Q: What does LAK on r2SCAN geometries give for a Ga atom (neighbours O at 1.83, 1.86, 1.87 and 1.93 Å; nearest metal Zn at 2.96 Å; 3.72 Å from the defect) at an O vacancy (charge +2; the missing O was bonded to 1 In and 2 Ga; nearest metals Ga at 1.9 Å, Ga at 2.0 Å, In at 2.6 Å, In at 3.0 Å and Zn at 3.5 Å) in amorphous InGaZnO4 of low density (5.24 g/cm³) (remark: such values missed their lab check; a learned potential made the glass)?
A: The quadrupole interaction constant C_Q of the ⁷¹Ga nucleus is 19.3 MHz and the quadrupolar asymmetry parameter η_Q is 0.83.